Simulation summary

[r²SCAN] H at an interstitial site in amorphous InGaZnO4 formed by cooling at 3 K/ps, charge +1, hydroxyl O bonded to Zn at 2.01 and 2.03 Å and In at 2.19 Å, next O at 1.68 Å from H (remark: a learned potential made the glass; this method's wavenumbers just missed their lab check): O-H stretching vibration wavenumber without anharmonic correction = 2955 cm^-1, interatomic distance of the O–H bond = 1.004 Å, net charge on H by Bader partitioning = 0.62 e